DFT results

Crystal  Symmetry  Case  Theory  Calculated E$_{gap}$ [eV]
La$_{6}$GeSe$_{5}$(010) surface  C2/m  slab thickness = 19.3 Å  r2SCAN+SOC  0.00